{"formula": "fcc Mo", "xc": "r2SCAN", "a-axis length [Å]": 3.993, "ρ_calc [g/cm³]": 10.01, "mean nearest-neighbour distance [Å]": 2.823, "closest interatomic contact involving molybdenum [Å]": 2.823, "expt.": "Mo (Im-3m): density = 10.22 g/cm³ (at STP)"}
{"formula": "trigonal ZnCdSe2", "sg": "P3m1, no. 156", "xc": "PBEsol", "a-axis length [Å]": 4.124, "lattice constant c [Å]": 6.831, "ρ_calc [g/cm³]": 5.542, "mean nearest-neighbour distance [Å]": 2.491, "minimum distance from Se to its nearest neighbors [Å]": 2.438, "distance from Se to its farthest first-shell neighbor [Å]": 2.623}